We ran ωB97M-V/SMD//B3LYP-D4 on Si-Si bond cleavage in Si(SiH3)(OH)2-SiH3 (a cluster model of silicon) by F⁻ in aqueous solution (1 further explicit water, etchant at 1 mol/L, associative path) (remark: this method missed its lab check; with so few waters the barrier may be far off) and found that its gas-phase electronic component of the free-energy barrier at 25 °C is 4.2 kJ mol⁻¹, its continuum solvation contribution to the Gibbs energy of activation at 25 °C is 7.8 kJ mol⁻¹, its vibrational zero-point term in the activation Gibbs energy at T = 25 °C is 1.1 kJ mol⁻¹, its ΔH‡_thermal (25 °C, excl. ZPE) is -1.6 kJ mol⁻¹ and its entropy correction (-TΔS) to the Gibbs activation energy at 25 °C is 4.3 kJ mol⁻¹.
When the breaking of the Ti-O bond in a cluster model of TiO2, TiF3-OTi(OH)3, on reaction with OH⁻ in the aqueous phase (3 further explicit waters, etchant at 1 mol/L, hydrolysis) is calculated with ωB97M-V/SMD//B3LYP-D4 (remark: this method missed its lab check; rough, as its top isn't a saddle; the metal has fewer neighbors than in many solids, so may react far more easily than its film; the metal may hold too few waters; ωB97M-V's barriers on metals are below measured ones; forms with a further bridge, which can be much lower, were left out), the gas-phase electronic component of the free-energy barrier at 25 °C is 43.6 kJ mol⁻¹, the continuum solvation contribution to the Gibbs energy of activation at 25 °C is -16.3 kJ mol⁻¹, the vibrational zero-point term in the activation Gibbs energy at T = 25 °C is -3.4 kJ mol⁻¹, the ΔH‡_thermal (25 °C, excl. ZPE) is -3.2 kJ mol⁻¹ and the entropy correction (-TΔS) to the Gibbs activation energy at 25 °C is 7.3 kJ mol⁻¹.
When Si–Ge oxidation by HO2⁻(aq) in SiGe modeled as the SiF3-Ge(GeH3)3 cluster (3 further explicit waters, etchant at 1 mol/L, multistep oxidation) is calculated with ωB97M-V/SMD//B3LYP-D4 (remark: this method missed its lab check; another path, with a much lower barrier, may be taken instead; ωB97M-V's barriers for Ge and SiGe are far above those from measured etch rates), the gas-phase electronic component of the free-energy barrier at 25 °C is 9.3 kJ mol⁻¹, the continuum solvation contribution to the Gibbs energy of activation at 25 °C is 34.6 kJ mol⁻¹, the vibrational zero-point term in the activation Gibbs energy at T = 25 °C is -6.2 kJ mol⁻¹, the ΔH‡_thermal (25 °C, excl. ZPE) is 0.0 kJ mol⁻¹ and the entropy correction (-TΔS) to the Gibbs activation energy at 25 °C is -1.1 kJ mol⁻¹.
When aqueous Si-Si bond oxidation by H2O2 with added HCl in the Si(SiH3)3-SiH3 cluster used to model silicon (3 further explicit waters, etchant at 1 mol/L, its parts already together, one-step oxidation) is calculated with ωB97M-V/SMD//B3LYP-D4 (remark: this method missed its lab check), the gas-phase electronic component of the free-energy barrier at 25 °C is 118.8 kJ mol⁻¹, the continuum solvation contribution to the Gibbs energy of activation at 25 °C is -45.0 kJ mol⁻¹, the vibrational zero-point term in the activation Gibbs energy at T = 25 °C is -1.6 kJ mol⁻¹, the ΔH‡_thermal (25 °C, excl. ZPE) is -0.5 kJ mol⁻¹ and the entropy correction (-TΔS) to the Gibbs activation energy at 25 °C is 56.1 kJ mol⁻¹.
When the aqueous cleavage of the Si-Ge bond of Si(GeH3)(OH)2-GeH3 (a cluster model of SiGe) by HF2⁻ (4 further explicit waters, etchant at 1 mol/L, associative path) is calculated with ωB97M-V/SMD//B3LYP-D4 (remark: this method missed its lab check; ωB97M-V's barriers for Ge and SiGe are far above those from measured etch rates), the gas-phase electronic component of the free-energy barrier at 25 °C is -104.9 kJ mol⁻¹, the continuum solvation contribution to the Gibbs energy of activation at 25 °C is 80.5 kJ mol⁻¹, the vibrational zero-point term in the activation Gibbs energy at T = 25 °C is 10.7 kJ mol⁻¹, the ΔH‡_thermal (25 °C, excl. ZPE) is -2.3 kJ mol⁻¹ and the entropy correction (-TΔS) to the Gibbs activation energy at 25 °C is 59.1 kJ mol⁻¹.
We ran ωB97M-V/SMD//B3LYP-D4 on H3O⁺-promoted hydrolysis of the Si–O bond in the Al silicate model cluster SiF3-OAl(OH)2(H2O) in water (3 further explicit waters, etchant at 1 mol/L, associative path) (remark: this method missed its lab check; the metal has fewer neighbors than in many solids, so may react far more easily than its film; the metal may hold too few waters; forms with a further bridge, which can be much lower, were left out) and found that its gas-phase electronic component of the free-energy barrier at 25 °C is 167.9 kJ mol⁻¹, its continuum solvation contribution to the Gibbs energy of activation at 25 °C is -121.4 kJ mol⁻¹, its vibrational zero-point term in the activation Gibbs energy at T = 25 °C is -8.2 kJ mol⁻¹, its ΔH‡_thermal (25 °C, excl. ZPE) is -3.2 kJ mol⁻¹ and its entropy correction (-TΔS) to the Gibbs activation energy at 25 °C is 6.7 kJ mol⁻¹.
We ran ωB97M-V/SMD//B3LYP-D4 on Si–Si bond scission by OH⁻ in water for the silicon model cluster Si(OH)3–SiH2F (3 further explicit waters, etchant at 1 mol/L, associative path) (remark: this method missed its lab check) and found that its gas-phase electronic component of the free-energy barrier at 25 °C is 18.9 kJ mol⁻¹, its continuum solvation contribution to the Gibbs energy of activation at 25 °C is 19.0 kJ mol⁻¹, its vibrational zero-point term in the activation Gibbs energy at T = 25 °C is -0.8 kJ mol⁻¹, its ΔH‡_thermal (25 °C, excl. ZPE) is -4.2 kJ mol⁻¹ and its entropy correction (-TΔS) to the Gibbs activation energy at 25 °C is 12.0 kJ mol⁻¹.
We ran ωB97M-V/SMD//B3LYP-D4 on the aqueous cleavage of the Si-O bond of Si(OH)3-OCH3 (a cluster model of deposited SiO2) by water (helped by H3PO4) (3 further explicit waters, etchant at 1 mol/L, associative path) (remark: this method missed its lab check) and found that its gas-phase electronic component of the free-energy barrier at 25 °C is -2.7 kJ mol⁻¹, its continuum solvation contribution to the Gibbs energy of activation at 25 °C is 3.3 kJ mol⁻¹, its vibrational zero-point term in the activation Gibbs energy at T = 25 °C is 8.6 kJ mol⁻¹, its ΔH‡_thermal (25 °C, excl. ZPE) is -5.4 kJ mol⁻¹ and its entropy correction (-TΔS) to the Gibbs activation energy at 25 °C is 65.6 kJ mol⁻¹.